DFT results

Task: estimate the VASP (PBEsol with hybrid band edges) result for WS<sub>2</sub> (dopant: Nb, doping density: 10^20.28/cm³, growth: 900 °C at anion share 0) (remark: an upper limit).
Answer: log10 of the compensating charge per cm³ 12